Computed values

| Compound | Symmetry | System | Theory | Remark | Result |
|---|---|---|---|---|---|
| Sc2Se2Te | - | sheet | PBE | doubtful | ionization potential 5.3 eV |
| TiMoS4 | P-6m2 | in the WMoS4 lattice | optB88-vdW | - | calculated band gap 0.0 eV |
| TaMo | Pm-3m | - | PBEsol | - | energy of formation -0.2 eV per atom |
| Pb4SSe3 | P4/mmm | ε_[001] = -3%, uniaxial | GFN1-xTB (tight binding) | - | lowest optical phonon at the zone centre (negative if imaginary) -93.51 cm⁻¹ |
| InGa2P3 | I-4m2 | - | PBEsol | - | hole mass (harmonic mean over directions) 0.183 m_e |
| ZrWN2 | R-3m | - | optB88-vdW | - | volume 11 Å³ per atom |
| Mn2ZrTiO6 | R3 | +3.6% biaxial strain parallel to (0001) | HSE06 | not the ground state | largest spin moment on one atom 4.574 μB |
| Na2TaNbO6 | Pmm2 | - | r2SCAN | doubtful | hole mass (harmonic mean over directions) 1.590 m_e |